compound & space group & theory & result \\
\hline
NbRhGe & No. 216 & r²SCAN & lattice constant a 5.941 Å; density 8.504 g/cc; mean nearest-neighbour distance 2.572 Å; shortest Ge–X distance (X in the first shell) 2.572 Å; distance from germanium to the furthest atom in its first coordination sphere 2.572 Å \\
Nb2WMoC4 & Cm & PBEsol & DOS within ~0.2 eV of EF 0.526 states/eV per atom; arithmetic mean of the Voigt and Reuss shear moduli 179.8 GPa; Hill-averaged Young's modulus 456.9 GPa; Poisson's ratio (Voigt–Reuss–Hill average) 0.271; longitudinal acoustic velocity (polycrystalline average) 7.595 km s⁻¹; speed of sound (shear waves, polycrystal) 4.260 km s⁻¹ \\